Mg3Au (P63/mmc) by revPBE (remark: doubtful: it includes the strain energy of another functional's geometry) → formation energy -0.35 eV per atom
MgCdZn₄S₆ (No. 160) by MACE-MPA-0 (machine-learned potential) → formation energy -0.87 eV per atom
Ta₈C₃N₅ (No. 47), Pmmm site ordering, fraction of unlike pairs = 54% by MACE-MPA-0 (machine-learned potential) → formation energy -0.82 eV per atom
ordered In₀.₅Al₁.₅Se₃ (No. 8) by MACE-MPA-0 (machine-learned potential) → formation energy -0.71 eV per atom
ordered Sn₀.₂₅Si₀.₂₅Ge₀.₅ (No. 160) by DFT (PBEsol) → formation energy 0.08 eV per atom
TiW₃Al₂C₂ (No. 164), P3̄m1 site ordering, fraction of unlike pairs = 17% by MACE-MPA-0 (machine-learned potential) → formation energy -0.25 eV per atom
VInAs (No. 5) by DFT (r2SCAN) (remark: doubtful: it includes the strain energy of another functional's geometry) → formation energy -0.01 eV per atom
Hf₂TiSiO₈ (No. 119) by SevenNet-l3i5 (machine-learned potential) → formation energy -3.19 eV per atom